Calculated properties

[r2SCAN] SrRh2Zn in R-3m, No. 166: C11 = 208 GPa, C12 = 88.5 GPa, C13 = 17.6 GPa, C33 = 118 GPa, C44 = 9.5 GPa, C14 = -0.9 GPa